First-principles data

formula  case  functional  remark  result
(0001)-oriented beta-Si3N4 with surface concentrations of 6.0 NH2/nm2 and 6.0 NH/nm2  reaction N-SiH2(NHtBu)* + H → N-SiH2* + tBuNH2 (ligand's removal by a hydrogen atom; following N-H* + SiH2(NHtBu)2 → N-SiH2(NHtBu)* + tBuNH2; the grafted Si is bonded to one NH of the surface), 1.50 nm² surface cell  r²SCAN+rVV10  the saddle covers only part of the step  H-N distance at the transition state (a bond that the reaction forms) 1.34 Å; Si-N distance at the transition state (a bond that the reaction breaks) 1.79 Å; lower bound on the transition state's imaginary frequency 1586 cm-1
α-cristobalite SiO2(101) with 4.9 single silanols per nm²  reaction O-SiH2(NEt2)* + O3 → O-SiH(NEt2)(OOOH)* (oxidant's insertion; following O-H* + SiH2(NEt2)2 → O-SiH2(NEt2)* + HNEt2; the grafted Si is bonded to one O of the surface), 1.63 nm² cell  RPBE//r²SCAN+rVV10  not checked against measurements  adsorption energy before reaction (negative if bound) -0.07 eV; reaction energy (from the separated reactants to the product) -2.89 eV; reaction energy (from the separated reactants to the product, at the best site found) -2.80 eV
gaseous WClF4  -  ωB97M-V//ωB97X-D3(BJ)  -  ground-state spin multiplicity 2
amorphous indium gallium zinc oxide with an atomic ratio of In:Ga:Zn = 1:4:1  O atom (bonded to 1 In, 2 Ga and 1 Zn at 1.84 to 2.23 Å), undefected host, quenched structure no. 8  r²SCAN  such values missed their lab check; a learned potential made the glass  quadrupole coupling C_Q of ¹⁷O -3.66 MHz; field-gradient asymmetry η 0.31